Calculated properties

HSE06 on r²SCAN geometries run on low-density a-InGaZnO₄ model with ρ = 5.24 g·cm⁻³, O atom (bonded to 1 In and 2 Zn; 3.86 Å from the defect) at an O vacancy holding one H (charge +1; as H on metal; the missing O was bonded to 1 In, 1 Ga and 1 Zn; nearest metals In at 2.1 Å, Zn at 2.4 Å, Ga at 3.3 Å, In at 3.5 Å and Zn at 3.7 Å) (remark: such values missed their lab check; a learned potential made the glass; includes a lasting rearrangement of the glass) finished: ¹⁷O quadrupolar coupling constant C_Q = 2.74 MHz